Simulation summary

reaction Ir(MeCp)(cod)* → Ir(MeCp)* + cod* on Ir(211) precovered with 7.7 NH per nm², 1.82 nm² cell, cod: 1,5-cyclooctadiene by RPBE//rev-vdW-DF2 (remark: DFT didn't follow the whole path; it binds differently on the clean surface; the clean surface's value is doubtful) → transition-state destabilisation relative to the clean surface, both energies referenced to the gas (positive = less stable) 2.87 eV
Ni-doped Σ9 (221)[1-10] symmetric tilt grain boundary in bcc Mo, one solute atom per 0.89 nm² by r2SCAN (remark: this method missed its lab check) → E_seg,min (from a bulk Mo substitutional site, negative if bound) -2.02 eV
alpha-quartz SiO2 (P3221), S on O's site next to Zr on Si's site, net spin 1 μB at charge +3 and 0 μB at charge +2, in a metastable form at charge +3 by r2SCAN (remark: it has rearranged away from the named sites; an unsure charge correction; one charge would lose its carrier to a band; from an extrapolated curve; such values missed their lab check) → energy released on relaxing charge state +3 from the equilibrium geometry of charge state +2 to its own 1.09 eV, Huang–Rhys factor in charge state +3, starting from the geometry of charge state +2 33
clean (001)-oriented monoclinic HfO2 surface, surface Hf atom (bonded to 5 O, and to 2 F of the adsorbate; 1.1 Å below the adsorbate-free surface's top heavy atom) beside reacted NF3 (split into N (on O) and 3 × F (on Hf)), coverage 0.95 per nm² by r2SCAN ΔSCF on r2SCAN+rVV10 geometries (remark: its lab check passed, but had no case like this; the surface is metastable, as it has a lower form; its calibration, in a metal, may not carry over; other products may be lower; less sure for a transition metal in a compound) → binding energy Eb of the hafnium 4f7/2 level with respect to the vacuum level of the surface without adsorbates (calibrated to one measured line) 22.54 eV